Calculated properties

Q: What does hybrid DFT (HSE06) give for neutral interstitial tellurium (Te_i) in Zn6S3Se2Te (space group Cm) (36-atom cell, from the pure elements)?
A: The formation energy is 3.19 eV.

Q: What does DFT (PBEsol) give for Ta2NbMo3Co15Pt3 (space group P1)?
A: The magnetic moment is 0.22 μB/atom.